Relaxed structures from a DFT study of W on C's site at the 30° Shockley partial in C (Fd-3m)

They can include metastable forms and reference structures, such as a clean host or a free molecule. Learned potentials proposed many of the starting structures, and made any amorphous part.

The defect in the dipole's cell (C575W, charge -1, net moment 1 μB), relaxed in r2SCAN:
576
Lattice="13.4648 -12.3769 0.6472 12.7765 12.3769 -0.4994 0 0 10.0687" pbc="T T T"
C 7.856 5.907 -0.183
C 10.814 3.847 -0.059
C 16.619 4.385 -0.065
C 12.256 5.906 -0.057
C 16.609 5.916 -0.081
C 9.331 6.416 -0.119
C 13.71 6.421 -0.051
C 18.053 6.437 -0.123
C 9.345 7.961 -0.11
C 10.817 8.482 -0.056
C 9.403 1.78 -0.024
C 13.775 1.799 0.018
C 10.849 2.307 -0.017
C 15.21 2.32 0
C 15.18 3.861 -0.036
C 12.267 4.365 -0.045
C 13.719 7.961 -0.04
C 15.17 8.472 -0.046
C 10.856 10.032 -0.014
C 15.194 10.011 -0.013
C 12.332 10.547 0.02
C 8.117 -0.293 0.133
C 12.398 -0.263 0.088
C 9.509 0.236 0.077
C 13.83 0.255 0.072
C 8.143 -1.853 0.207
C 16.841 -1.791 0.18
C 6.735 -3.939 0.314
C 6.735 -2.453 0.303
C 19.812 -2.371 0.347
C 5.279 -4.425 0.376
C 19.815 -3.901 0.367
C 21.349 -2.106 0.496
C 3.853 -1.858 0.465
W 21.103 -0.245 0.516
C 3.889 -0.281 0.555
C 2.511 0.251 0.617
C 2.632 1.815 0.736
C 25.892 -0.259 0.754
C 24.479 0.274 0.778
C 4.131 2.314 0.8
C 4.161 3.859 0.861
C 21.671 2.397 1.013
C 21.681 3.922 1.012
C 5.642 4.351 0.975
C 7.118 6.429 1.043
C 8.608 3.837 1.136
C 18.777 4.437 1.133
C 18.775 5.947 1.118
C 6.027 -0.436 1.2
C 7.184 1.742 1.153
C 20.191 1.966 1.196
C 8.64 2.291 1.186
C 17.363 2.351 1.233
C 13.002 3.853 1.226
C 17.343 3.889 1.189
C 10.072 4.359 1.176
C 14.447 4.371 1.22
C 10.064 5.904 1.162
C 14.436 5.909 1.206
C 11.527 6.421 1.193
C 15.883 6.425 1.189
C 11.538 7.967 1.206
C 15.888 7.957 1.194
C 13.001 8.479 1.226
C 14.566 -0.256 1.344
C 11.657 0.25 1.336
C 15.988 0.266 1.329
C 11.593 1.793 1.269
C 15.939 1.814 1.268
C 13.035 2.312 1.263
C 13.036 10.023 1.265
C 14.495 10.538 1.272
C 11.758 -10.53 1.376
C 13.213 -10.023 1.38
C 13.244 -8.479 1.426
C 14.704 -7.974 1.444
C 13.234 -3.859 1.443
C 13.199 -2.319 1.411
C 10.288 -1.815 1.419
C 14.639 -1.801 1.406
C 10.228 -0.273 1.362
C 18.814 -0.187 1.404
C 7.348 0.202 1.351
C 10.354 -7.951 1.471
C 10.355 -6.421 1.482
C 14.713 -6.43 1.464
C 11.803 -5.909 1.461
C 16.174 -5.924 1.496
C 11.789 -4.373 1.452
C 16.164 -4.376 1.488
C 8.886 -3.879 1.498
C 17.624 -3.861 1.528
C 8.862 -2.343 1.465
C 17.592 -2.308 1.488
C 6.009 -1.907 1.55
C 19.058 -1.774 1.531
C 19.114 -6.465 1.617
C 7.454 -5.927 1.566
C 7.45 -4.411 1.559
C 20.587 -4.393 1.684
C 4.556 -3.912 1.658
C 4.573 -2.39 1.67
C 22.083 -3.903 1.796
C 22.103 -2.357 1.827
C 4.74 0.213 1.79
C 20.012 0.565 1.786
C 23.595 -1.81 1.889
C 1.791 -0.27 1.855
C 0.378 0.26 1.887
C 23.709 -0.231 2.008
C 22.339 0.383 2.123
C 4.867 1.764 2.055
C 22.394 1.9 2.225
C 6.386 2.244 2.301
C 6.385 3.818 2.284
C 20.955 4.441 2.305
C 7.857 5.907 2.337
C 19.479 2.512 2.432
C 19.486 3.98 2.388
C 7.859 4.347 2.354
C 16.607 5.921 2.438
C 9.33 6.418 2.403
C 18.051 6.446 2.398
C 9.342 7.965 2.416
C 9.395 1.779 2.496
C 13.773 1.801 2.537
C 18.065 1.871 2.507
C 10.846 2.305 2.502
C 15.205 2.323 2.52
C 10.813 3.846 2.459
C 15.177 3.863 2.482
C 12.267 4.365 2.473
C 16.615 4.391 2.455
C 12.256 5.907 2.46
C 13.711 6.422 2.466
C 13.72 7.963 2.476
C 10.814 8.486 2.46
C 15.175 8.475 2.47
C 10.846 10.036 2.501
C 15.207 10.016 2.502
C 12.324 10.548 2.535
C 13.92 -10.548 2.623
C 15.39 -10.035 2.649
C 12.401 -0.262 2.606
C 16.685 -0.245 2.626
C 9.47 0.238 2.608
C 13.827 0.256 2.591
C 18.052 0.285 2.608
C 11.055 -9.992 2.673
C 11.076 -8.462 2.709
C 15.426 -8.492 2.702
C 12.525 -7.958 2.697
C 12.53 -6.422 2.714
C 13.983 -5.913 2.718
C 9.618 -4.382 2.744
C 13.97 -4.373 2.712
C 11.057 -3.862 2.712
C 15.421 -3.86 2.725
C 11.025 -2.324 2.68
C 15.382 -2.319 2.69
C 8.12 -1.834 2.728
C 12.459 -1.805 2.658
C 16.823 -1.793 2.703
C 8.026 -0.301 2.661
C 16.899 -7.991 2.752
C 8.182 -6.425 2.801
C 16.91 -6.439 2.773
C 9.628 -5.911 2.755
C 18.381 -5.93 2.839
C 18.378 -4.366 2.825
C 6.716 -3.893 2.836
C 6.702 -2.351 2.825
C 5.274 -4.411 2.896
C 19.854 -3.84 2.892
C 19.852 -2.259 2.874
C 3.887 -1.858 2.979
C 21.383 -1.762 3.074
C 3.994 -0.301 3.06
C 2.557 0.246 3.116
C 2.644 1.811 3.247
C 25.876 -0.26 3.269
C 21.564 -0.179 3.313
C 24.461 0.271 3.298
C 20.202 0.492 3.293
C 4.137 2.308 3.312
C 4.165 3.859 3.374
C 21.673 2.43 3.516
C 21.684 3.938 3.536
C 5.645 4.354 3.49
C 20.231 1.966 3.614
C 18.773 5.953 3.645
C 7.121 6.441 3.556
C 7.163 1.735 3.68
C 8.633 2.285 3.705
C 8.605 3.834 3.654
C 13.003 3.853 3.744
C 17.339 3.893 3.714
C 10.071 4.357 3.693
C 14.447 4.372 3.738
C 18.773 4.447 3.662
C 10.063 5.903 3.678
C 14.436 5.909 3.724
C 11.527 6.422 3.709
C 15.882 6.425 3.708
C 11.538 7.968 3.721
C 15.886 7.955 3.714
C 13.002 8.479 3.742
C 18.917 -0.191 3.831
C 11.661 0.25 3.847
C 11.595 1.792 3.785
C 15.932 1.816 3.792
C 13.035 2.312 3.781
C 17.355 2.355 3.757
C 13.037 10.023 3.778
C 14.497 10.538 3.783
C 11.755 -10.535 3.896
C 13.21 -10.024 3.898
C 13.242 -8.48 3.944
C 13.197 -2.319 3.931
C 10.29 -1.815 3.932
C 14.636 -1.801 3.927
C 10.235 -0.271 3.87
C 14.557 -0.256 3.873
C 7.273 0.2 3.935
C 15.971 0.266 3.858
C 14.704 -7.972 3.961
C 10.354 -7.945 3.99
C 10.356 -6.418 4
C 14.714 -6.428 3.982
C 11.802 -5.908 3.979
C 16.177 -5.918 4.013
C 11.789 -4.372 3.971
C 16.168 -4.37 4.005
C 8.887 -3.878 4.01
C 13.233 -3.859 3.961
C 17.632 -3.847 4.044
C 8.863 -2.343 3.978
C 17.6 -2.294 4.001
C 19.07 -1.737 4.032
C 19.118 -6.456 4.133
C 7.453 -5.925 4.077
C 7.45 -4.41 4.067
C 20.594 -4.367 4.196
C 4.552 -3.915 4.182
C 4.563 -2.398 4.207
C 5.985 -1.904 4.16
C 22.076 -3.869 4.298
C 22.106 -2.312 4.347
C 23.604 -1.813 4.416
C 1.8 -0.271 4.359
C 4.664 0.219 4.372
C 0.381 0.259 4.39
C 5.974 -0.433 4.522
C 23.712 -0.246 4.534
C 22.292 0.294 4.591
C 4.847 1.774 4.583
C 22.367 1.861 4.712
C 6.38 2.257 4.821
C 6.383 3.823 4.801
C 20.956 4.435 4.82
C 19.522 2.409 4.908
C 19.506 3.927 4.889
C 7.859 4.351 4.87
C 7.857 5.913 4.85
C 9.329 6.424 4.912
C 18.051 6.441 4.919
C 9.341 7.979 4.923
C 9.404 1.779 5.011
C 18.109 1.844 5.003
C 10.849 2.306 5.018
C 15.207 2.322 5.04
C 10.815 3.845 4.975
C 15.178 3.862 5.002
C 12.268 4.365 4.99
C 16.617 4.388 4.976
C 12.257 5.906 4.976
C 16.607 5.919 4.959
C 13.711 6.421 4.983
C 13.72 7.961 4.993
C 10.818 8.486 4.976
C 15.17 8.472 4.988
C 10.857 10.031 5.02
C 15.195 10.01 5.02
C 13.922 -10.549 5.135
C 12.396 -0.262 5.128
C 16.745 -0.239 5.115
C 9.509 0.236 5.112
C 13.826 0.256 5.113
C 18.172 0.294 5.078
C 13.773 1.8 5.057
C 12.333 10.545 5.05
C 11.043 -10.014 5.183
C 15.393 -10.037 5.163
C 11.069 -8.472 5.224
C 15.427 -8.493 5.217
C 12.522 -7.964 5.214
C 12.529 -6.424 5.231
C 13.983 -5.913 5.235
C 13.971 -4.372 5.229
C 11.055 -3.862 5.23
C 15.425 -3.857 5.241
C 11.023 -2.324 5.198
C 15.39 -2.313 5.205
C 8.143 -1.853 5.242
C 12.457 -1.805 5.177
C 16.838 -1.785 5.213
C 8.118 -0.293 5.168
C 16.901 -7.991 5.267
C 8.179 -6.424 5.32
C 16.912 -6.438 5.288
C 9.626 -5.911 5.273
C 9.615 -4.381 5.263
C 18.381 -4.362 5.339
C 6.735 -2.453 5.339
C 18.383 -5.927 5.354
C 5.278 -4.423 5.415
C 6.735 -3.937 5.351
C 19.856 -3.831 5.404
C 19.858 -2.252 5.388
C 3.853 -1.858 5.498
C 21.386 -1.771 5.602
C 3.891 -0.281 5.586
C 2.514 0.251 5.646
C 25.887 -0.263 5.779
C 21.527 -0.214 5.816
C 24.467 0.266 5.809
C 2.635 1.816 5.768
C 4.133 2.316 5.833
C 4.163 3.862 5.894
C 21.671 2.391 6.016
C 21.682 3.915 6.044
C 5.644 4.355 6.007
C 20.249 0.416 6.115
C 20.248 1.878 6.13
C 7.121 6.439 6.07
C 6.028 -0.436 6.234
C 7.184 1.742 6.187
C 8.64 2.291 6.219
C 8.608 3.836 6.168
C 17.352 3.879 6.226
C 10.073 4.356 6.206
C 18.788 4.415 6.169
C 10.065 5.899 6.189
C 14.437 5.909 6.242
C 18.78 5.936 6.158
C 11.528 6.419 6.225
C 15.884 6.425 6.225
C 11.542 7.963 6.237
C 15.888 7.957 6.23
C 11.594 1.792 6.305
C 15.953 1.811 6.303
C 13.036 2.312 6.3
C 17.382 2.339 6.264
C 13.003 3.853 6.262
C 14.448 4.371 6.256
C 13.004 8.477 6.258
C 13.042 10.02 6.296
C 14.499 10.537 6.303
C 11.754 -10.54 6.407
C 13.212 -10.027 6.412
C 13.201 -2.318 6.447
C 14.644 -1.8 6.441
C 10.228 -0.273 6.398
C 14.58 -0.256 6.384
C 18.959 -0.205 6.353
C 7.348 0.202 6.385
C 11.658 0.25 6.373
C 16.013 0.266 6.363
C 13.242 -8.483 6.459
C 10.351 -7.955 6.504
C 14.704 -7.974 6.477
C 10.354 -6.423 6.516
C 14.714 -6.429 6.498
C 11.801 -5.91 6.495
C 16.178 -5.919 6.529
C 11.789 -4.374 6.487
C 16.169 -4.37 6.52
C 8.886 -3.879 6.533
C 13.235 -3.858 6.478
C 8.861 -2.344 6.501
C 17.606 -2.296 6.514
C 10.288 -1.815 6.455
C 19.071 -1.745 6.545
C 19.118 -6.456 6.648
C 7.454 -5.929 6.603
C 7.449 -4.412 6.596
C 17.633 -3.848 6.558
C 6.009 -1.907 6.585
C 20.595 -4.37 6.708
C 4.556 -3.912 6.694
C 4.573 -2.39 6.705
C 22.081 -3.879 6.81
C 4.741 0.213 6.823
C 22.115 -2.327 6.857
C 23.618 -1.82 6.932
C 1.8 -0.271 6.881
C 0.392 0.258 6.91
C 23.745 -0.254 7.047
C 22.335 0.284 7.065
C 4.867 1.764 7.088
C 22.38 1.854 7.211
C 6.386 2.244 7.334
C 6.385 3.817 7.316
C 20.96 4.423 7.332
C 19.532 2.394 7.428
C 19.513 3.911 7.407
C 7.859 4.346 7.385
C 7.857 5.904 7.364
C 9.334 6.409 7.421
C 18.056 6.437 7.432
C 9.349 7.945 7.427
C 9.395 1.779 7.53
C 18.121 1.834 7.523
C 10.846 2.304 7.537
C 10.813 3.846 7.493
C 15.183 3.86 7.517
C 12.267 4.365 7.507
C 16.623 4.383 7.489
C 12.257 5.906 7.494
C 16.611 5.916 7.473
C 13.712 6.422 7.501
C 13.722 7.963 7.511
C 10.821 8.475 7.49
C 15.175 8.475 7.505
C 10.863 10.022 7.536
C 15.208 10.016 7.536
C 12.406 -0.262 7.641
C 16.763 -0.244 7.641
C 9.469 0.238 7.642
C 13.839 0.255 7.625
C 18.189 0.284 7.6
C 13.78 1.799 7.571
C 15.216 2.319 7.553
C 12.339 10.542 7.566
C 13.926 -10.549 7.652
C 11.05 -10.016 7.696
C 15.393 -10.035 7.681
C 11.071 -8.474 7.739
C 15.427 -8.492 7.735
C 12.523 -7.964 7.73
C 12.529 -6.425 7.747
C 13.972 -4.372 7.745
C 11.057 -3.864 7.746
C 11.026 -2.325 7.715
C 15.392 -2.314 7.721
C 12.462 -1.805 7.693
C 16.842 -1.79 7.729
C 8.026 -0.302 7.696
C 16.9 -7.991 7.785
C 8.182 -6.436 7.834
C 16.911 -6.439 7.805
C 9.628 -5.916 7.789
C 13.983 -5.914 7.751
C 9.617 -4.385 7.779
C 15.425 -3.858 7.757
C 8.12 -1.834 7.763
C 18.381 -5.931 7.87
C 5.276 -4.416 7.931
C 18.379 -4.367 7.853
C 6.716 -3.895 7.871
C 19.856 -3.842 7.918
C 6.702 -2.352 7.859
C 19.861 -2.262 7.896
C 3.888 -1.857 8.014
C 21.403 -1.798 8.101
C 3.994 -0.301 8.094
C 2.559 0.246 8.149
C 25.912 -0.264 8.288
C 21.6 -0.219 8.276
C 24.522 0.262 8.312
C 2.644 1.81 8.281
C 4.136 2.307 8.346
C 4.164 3.855 8.408
C 21.684 2.409 8.53
C 5.643 4.349 8.522
C 21.686 3.923 8.558
C 7.118 6.426 8.585
C 7.162 1.735 8.714
C 20.26 1.905 8.667
C 8.632 2.285 8.739
C 8.604 3.834 8.688
C 17.352 3.877 8.741
C 10.071 4.356 8.726
C 18.788 4.411 8.685
C 10.064 5.901 8.71
C 18.781 5.933 8.671
C 11.528 6.419 8.744
C 15.883 6.423 8.741
C 15.887 7.954 8.747
C 20.316 0.431 8.799
C 11.596 1.793 8.819
C 15.952 1.81 8.819
C 13.038 2.312 8.814
C 17.38 2.338 8.78
C 13.004 3.852 8.778
C 14.449 4.37 8.771
C 14.437 5.908 8.758
C 11.54 7.964 8.756
C 13.003 8.478 8.777
C 13.041 10.022 8.814
C 14.499 10.538 8.819
C 11.773 -10.538 8.92
C 13.218 -10.022 8.927
C 10.235 -0.272 8.904
C 14.58 -0.257 8.899
C 18.956 -0.212 8.893
C 11.662 0.25 8.88
C 16.012 0.264 8.88
C 13.245 -8.48 8.976
C 10.355 -7.95 9.021
C 14.705 -7.973 8.994
C 10.356 -6.422 9.032
C 14.714 -6.43 9.014
C 11.803 -5.909 9.012
C 16.175 -5.922 9.046
C 11.79 -4.373 9.004
C 16.166 -4.374 9.036
C 8.887 -3.881 9.043
C 13.236 -3.858 8.995
C 8.863 -2.344 9.011
C 13.202 -2.318 8.963
C 17.601 -2.306 9.03
C 10.29 -1.815 8.965
C 14.644 -1.801 8.958
C 7.272 0.2 8.97
C 7.455 -5.933 9.108
C 7.45 -4.415 9.1
C 17.627 -3.86 9.075
C 19.064 -1.775 9.06
C 19.114 -6.466 9.164
C 20.588 -4.397 9.219
C 4.552 -3.916 9.215
C 4.563 -2.398 9.241
C 5.984 -1.904 9.195
C 22.094 -3.93 9.299
C 22.12 -2.417 9.341
C 23.621 -1.832 9.443
C 1.804 -0.271 9.396
C 4.662 0.219 9.408
C 0.389 0.259 9.426
C 22.512 0.376 9.445
C 23.802 -0.25 9.538
C 5.972 -0.433 9.557
C 4.845 1.773 9.618
C 22.426 1.879 9.702
C 6.381 3.821 9.836
C 6.379 2.256 9.855
C 19.508 3.92 9.932
C 7.858 4.348 9.905
C 20.958 4.425 9.852
C 18.106 1.843 10.044
C 19.516 2.398 9.969
C 18.172 0.299 10.136
C 13.924 -10.549 10.169
C 11.07 -9.99 10.211
C 15.392 -10.038 10.198
C 12.528 -7.957 10.247
C 11.023 -2.324 10.231
C 15.391 -2.315 10.239
C 12.459 -1.805 10.209
C 16.75 -0.243 10.159
C 11.081 -8.462 10.256
C 15.426 -8.496 10.251
C 16.897 -7.997 10.302
C 12.532 -6.421 10.265
C 16.905 -6.45 10.322
C 9.627 -5.914 10.306
C 13.985 -5.912 10.269
C 9.615 -4.383 10.296
C 13.972 -4.372 10.262
C 11.056 -3.863 10.263
C 15.425 -3.858 10.275
C 8.18 -6.429 10.352
C 18.369 -5.948 10.388
C 18.36 -4.401 10.373
